Formula & Case & Theory & Remark & ΔE_a,app (covered − clean), with gas-phase reference states [eV] \\
\hline
step N2O* → N2* + O* on DMPD-precovered Ru(0001) (1.3 DMPD/nm²) & 1.59 nm² cell, dmpd: 2,4-dimethylpentadienyl & RPBE//rev-vdW-DF2 & the clean surface's value is doubtful; the clean surface's cell may differ in width & -0.15 \\
SiH3N(CH3)2(ads) → SiH2N(CH3)2(ads) + H(ads) on Si-terminated CoSi2(111) at a Cp precoverage of 4.0 nm⁻² & 1.49 nm² cell & optB88-vdW//rev-vdW-DF2 & the same calculation in rev-vdW-DF2 missed its lab check on clean surfaces' barriers; the layer has a lower arrangement that the search missed; the saddle has no imaginary mode on a rigid slab; the layer rearranges into a higher form than its reference, and a lower one may exist; the clean surface was searched harder than the layer; it binds differently on the clean surface; the clean surface's cell may differ in width; the clean surface's value is doubtful & 1.15 \\
reaction Si3H8* → SiH3SiH2SiH2* + H* on Si-terminated tetragonal MoSi2(112) precovered with 3.6 (Cp) per nm² & 1.65 nm² cell & RPBE//rev-vdW-DF2 & the layer rearranges into a higher form than its reference, and a lower one may exist; the search may have missed a lower arrangement of the layer; the clean surface's cell may differ in width; it binds differently on the clean surface & 1.36 \\
breakdown of Al(CH3)3* into Al(CH3)2* and CH3* on an Mo(321) surface carrying a preadsorbed Cl layer of 7.2 atoms per nm² & 1.11 nm² cell & optB88-vdW//rev-vdW-DF2 & the same calculation in rev-vdW-DF2 missed its lab check on clean surfaces' barriers; the layer rearranges into a higher form than its reference, and a lower one may exist; the clean surface's value is doubtful & 1.95 \\
SiH4(ads) → SiH3(ads) + H(ads) on TaSi2(10-12) (Si termination, Si precoverage 11.8 nm⁻²) & 1.53 nm² cell & optB88-vdW//rev-vdW-DF2 & the same calculation in rev-vdW-DF2 missed its lab check on clean surfaces' barriers; it binds differently on the clean surface & 0.83 \\
the reaction SiH3CH3* → SiH2CH3* + H* on Co/Si-terminated CoSi(100) precovered with 0.6 iPr-dad per nm² & 1.56 nm² cell, iPr-dad: 1,4-diisopropyl-1,4-diazabutadiene & optB88-vdW//rev-vdW-DF2 & the same calculation in rev-vdW-DF2 missed its lab check on clean surfaces' barriers; the clean surface's value is doubtful; the clean surface's cell may differ in width & -0.07 \\
the reaction Rh(acac)(cod)* → Rh(cyclo[CCH2CH2CHCHCH2CH2CH])(acac)* + H* on Rh(211) precovered with 7.9 O per nm² & 1.78 nm² cell, acac: acetylacetonate, cod: 1,5-cyclooctadiene & optB88-vdW//rev-vdW-DF2 & the same calculation in rev-vdW-DF2 missed its lab check on clean surfaces' barriers; the surface itself rearranges; the clean surface was searched harder than the layer; it binds differently on the clean surface & 2.28 \\
reaction Ru(chd)(CO)3* → Ru(cyclo[CH2CHCHCHCHCH])(CO)3* + H* on Al-terminated RuAl(100) precovered with 6.2 CH3 per nm² & 1.61 nm² cell, chd: 1,3-cyclohexadiene & rev-vdW-DF2 & this method missed its lab check on clean surfaces' barriers; the barrier may be too high, as the path starts above the reactants' lowest state; it binds differently on the clean surface & 2.18 \\
splitting of adsorbed Ir(acac)(CO)2 into Ir(CH3C(O)CC(CH3)O)(CO)2* and H* on Ir(111) with a preadsorbed Al density of 11.2 per nm² & 1.61 nm² cell, acac: acetylacetonate & r2SCAN+rVV10//rev-vdW-DF2 & the same calculation in rev-vdW-DF2 missed its lab check on clean surfaces' barriers; the barrier may be far too high, as the path may not begin at the reactant's lowest pose; the surface itself rearranges; the search may have missed a lower arrangement of the layer; the barrier may be too low, as DFT didn't follow the whole path; it binds differently on the clean surface & -0.53 \\
splitting of adsorbed AlH(CH3)2 into adsorbed Al(CH3)2 and one hydrogen adatom on the Al-terminated (001) face of theta-phase CuAl2 precovered with chlorine at an areal density of 9.6 atoms/nm² & 1.46 nm² cell & rev-vdW-DF2 & this method missed its lab check on clean surfaces' barriers; the layer has a lower arrangement that the search missed; the surface itself rearranges; the layer rearranges into a higher form than its reference, and a lower one may exist; may include a further rebuilding of the surface; it binds differently on the clean surface & 0.13 \\
Si2Cl6* → 2 SiCl3* reaction on silicon-terminated NbSi2(10-12) carrying a 6.5 nm⁻² CH3 precoverage & 1.53 nm² cell & RPBE//rev-vdW-DF2 & the surface itself rearranges; the layer rearranges into a higher form than its reference, and a lower one may exist; may include a further rebuilding of the surface; the clean surface's value is doubtful; further bonds break past the saddle; it binds differently on the clean surface & 2.72 \\
the reaction IrCl(CO)3* → Ir(CO)3* + Cl* on Si-terminated IrSi(011) (axes b < a < c) precovered with 3.8 N(CH3)2 per nm² & 1.57 nm² cell & optB88-vdW//rev-vdW-DF2 & the same calculation in rev-vdW-DF2 missed its lab check on clean surfaces' barriers; it binds differently on the clean surface & 0.26 \\
reaction Al(dmap)(CH3)2* → Al(CH3)2* + dmap* on Al/Ni-terminated NiAl(110) precovered with 2.4 dmap per nm² & 1.64 nm² cell, dmap: 1-dimethylamino-2-propoxide & rev-vdW-DF2 & this method missed its lab check on clean surfaces' barriers; the layer has a lower arrangement that the search missed; the layer rearranges into a higher form than its reference, and a lower one may exist; it binds differently on the clean surface & 1.42 \\
reaction TiCpCl3* → Ti(cyclo[CCHCHCHCH])Cl3* + H* on Al-terminated Al3Ti(110) precovered with 17.1 H per nm² & 1.4 nm² cell & RPBE//rev-vdW-DF2 & the surface itself rearranges; the layer rearranges into a higher form than its reference, and a lower one may exist; the search may have missed a lower arrangement of the layer & 0.01 \\
the reaction Ti(CH3CH(CH3)O)4* → Ti(CH3CH(CH3)O)3(CH3C(CH3)O)* + H* on Si-terminated C54-TiSi2(111) precovered with 2.8 CH3CH(CH3)O per nm² & 1.82 nm² cell & rev-vdW-DF2 & this method missed its lab check on clean surfaces' barriers; the surface itself rearranges; the search may have missed a lower arrangement of the layer; it binds differently on the clean surface & 1.51 \\
the reaction SiCl4* → SiCl3* + Cl* on Ni/Si-terminated NiSi(111) precovered with 1.9 dmap per nm² & 1.54 nm² cell, dmap: 1-dimethylamino-2-propoxide & r2SCAN+rVV10//rev-vdW-DF2 & the same calculation in rev-vdW-DF2 missed its lab check on clean surfaces' barriers; the layer has a lower arrangement that the search missed; DFT didn't follow the whole path; the clean surface's cell may differ in width & -0.35 \\
adsorbed HCl splitting into Cl* and H* on the Al/Co-terminated CoAl (110) facet precovered with 7.7 Cl per nm² & 0.91 nm² cell & RPBE//rev-vdW-DF2 & the saddle is mainly another motion than the bond's breaking; the clean surface's value is doubtful & 0.49 \\